Simulation summary

Q: What does hybrid DFT (HSE06) give for a sheet of Bi6Te6SeS2 (remark: doubtful: it includes the strain energy of another functional's geometry)?
A: The E_mix (reference: Bi2Te2Se and Bi2Te2S sheets of the same type) is 2.554 meV atom⁻¹.